## triclinic LiCoSO4F (P-1, triclinic), point defect Fe_Co (site 1 of 2), sublattice concentration 1/4
r2SCAN+rVV10 results
net spin moment of the cell: 13 μB
largest spin moment on one atom: 3.530 μB

## monoclinic CaGa4O7 (C2/c, monoclinic), point defect Cu_Ga (site 2 of 2), sublattice concentration 1/8
r2SCAN results
net spin moment of the cell: 2 μB
largest spin moment on one atom: 0.975 μB

## tetragonal K4H3F (I4/mmm, tetragonal), neutral point defect Va_H (site 2 of 2), 32-atom supercell
mBEEF results
net spin moment of the cell: 1.001 μB
largest spin moment on one atom: 0.010 μB

## tetragonal Ti2WMn3 (P4/mmm, tetragonal), point defect Fe_Mn (8-fold site), 16.7% Fe-doped
r2SCAN results
net spin moment of the cell: 0.001 μB
largest spin moment on one atom: 0.001 μB

## cubic K2NaCrH6 (Fm-3m, cubic), neutral point defect Va_H, 30-atom supercell
PBEsol results
net spin moment of the cell: 10 μB
largest spin moment on one atom: 3.052 μB

## tetragonal Zr2PtGa2 (P4/mbm, tetragonal), vanadium on the Zr site, sublattice concentration 1/12
r2SCAN results
remark: doubtful
net spin moment of the cell: 1.462 μB

## t-lanthanum niobate, point defect Al_Nb, sublattice concentration 1/8
HSE06 results
net spin moment of the cell: 2 μB
largest spin moment on one atom: 0.413 μB

## CsSrF3 (Pm-3m), Sc substituting for Sr, 1 in 8
PBEsol results
remark: doubtful: the moment doesn't fit the electron count, so bands are partly filled on this k-mesh
net spin moment of the cell: 0.745 μB
largest spin moment on one atom: 0.295 μB

## ilmenite-type LN (R-3, rhombohedral), point defect K_Nb, sublattice concentration 1/8
PBEsol results
net spin moment of the cell: 1.999 μB
largest spin moment on one atom: 0.323 μB

## cubic BaSnO3 (Pm-3m), Rh substituting for Sn, 1 in 8
PBEsol+SOC results
remark: doubtful
net spin moment of the cell: 0.389 μB
largest spin moment on one atom: 0.228 μB
largest orbital moment on one atom, in size: 0.361 μB

## ZrTiGe4O12 (C2), neutral Ti interstitial, 36-atom cell
r2SCAN results
remark: doubtful: two programs disagree under PBEsol
net spin moment of the cell: 0.000 μB

## Mg3Cd3Se2Te4 (P3m1), V substituting for Cd (site 1 of 3), 1 in 9
r2SCAN results
net spin moment of the cell: 3.001 μB
largest spin moment on one atom: 2.551 μB

## cubic potassium hexachloromanganate(II) (Im-3m, cubic), point defect Br_Cl, sublattice concentration 1/18
PBEsol results
net spin moment of the cell: 15 μB
largest spin moment on one atom: 4.443 μB

## tetragonal cadmium diarsenide (I4122, tetragonal), point defect Ru_Cd, sublattice concentration 1/8
MS2 results
net spin moment of the cell: 2 μB
largest spin moment on one atom: 1.311 μB

## orthorhombic vanadium monoselenide (Cmcm, orthorhombic), point defect Nb_V, sublattice concentration 1/16
LDA results
remark: doubtful
net spin moment of the cell: 0.411 μB
largest spin moment on one atom: 2.139 μB

## YScIn2N4 (I4/mmm), neutral Y vacancy, 32-atom cell
r2SCAN0 results
net spin moment of the cell: 1 μB
largest spin moment on one atom: 0.420 μB

## orthorhombic AgCrTiS4 (I212121, orthorhombic), point defect As_S (next to 1 Ag, 2 Cr and 1 Ti), sublattice concentration 1/16
PBEsol results
net spin moment of the cell: 10.91 μB
largest spin moment on one atom: 2.623 μB

## Sr3Bi2Se6 (R-3m), Ge substituting for Bi, 1 in 6
r2SCAN+D3(BJ) results
net spin moment of the cell: 1 μB
largest spin moment on one atom: 0.214 μB

## triclinic ZnAl2SeTe3 (P1, triclinic), neutral point defect Va_Zn, 35-atom supercell
PBEsol results
remark: doubtful
net spin moment of the cell: 0.298 μB
largest spin moment on one atom: 0.088 μB

## α-quartz GeO2 (P3121), Bi substituting for Ge, 1 in 9
SCAN+rVV10 results
net spin moment of the cell: 1 μB
largest spin moment on one atom: 0.237 μB

## stannite Cu2CdSnTe4, point defect Ti_Cd, sublattice concentration 1/4
r2SCAN+rVV10 results
remark: doubtful: the moment doesn't fit the electron count, so bands are partly filled on this k-mesh
net spin moment of the cell: 0.518 μB
largest spin moment on one atom: 0.675 μB

## rhombohedral In2AlN3 (R3, rhombohedral), neutral point defect Va_Al (site 2 of 2), 24-atom supercell
HLE16 results
net spin moment of the cell: 3.005 μB
largest spin moment on one atom: 0.701 μB

## Mn2InTaO6 (R3), S substituting for O (site 1 of 2), 1 in 24
AK13 results
net spin moment of the cell: 0.000 μB
largest spin moment on one atom: 4.604 μB

## InGa2Al5As8 (Cm), neutral Al vacancy (site 2 of 5), 32-atom cell
r2SCAN results
remark: doubtful: the moment doesn't fit the electron count, so bands are partly filled on this k-mesh
net spin moment of the cell: 1.111 μB
largest spin moment on one atom: 0.323 μB